First-principles data

With r2SCAN, we obtain for P trapped at a vacancy of V in VSi2 (P6222) (remark: not checked against measurements) a log10 of the vacancy concentration per host atom required to trap 50% of the P at 100 °C of -40.5, a log10 of the vacancy concentration per host atom required to trap 50% of the P at 400 °C of -22.9 and a log10 of the vacancy concentration per host atom required to trap 50% of the P at 800 °C of -14.8. Calculations on P bound to the Ni vacancy in trinickel aluminide (Pm-3m) with r2SCAN+rVV10 on rescaled r2SCAN geometries (remark: not checked against measurements; run without spin, though r2SCAN would give the crystal moments) yield a log10 of the vacancy concentration per host atom required to trap 50% of the P at 100 °C of -47.3, a log10 of the vacancy concentration per host atom required to trap 50% of the P at 400 °C of -26.9 and a log10 of the vacancy concentration per host atom required to trap 50% of the P at 800 °C of -17.4. With RPBE, we obtain for P trapped at a vacancy in Co (P63/mmc) (ferromagnetic) (remark: not checked against measurements) a log10 of the vacancy concentration per host atom required to trap 50% of the P at 100 °C of -56.1, a log10 of the vacancy concentration per host atom required to trap 50% of the P at 400 °C of -31.2 and a log10 of the vacancy concentration per host atom required to trap 50% of the P at 800 °C of -19.7.